Simulation summary

additional iridium atom in the amorphous La<sub>2</sub>Hf<sub>2</sub>O<sub>7</sub> matrix, charge +3, mean over cells' lowest sites by r2SCAN (remark: this method missed its lab check; a learned potential made the glass) → nearest-neighbor distance of Ir 1.89 Å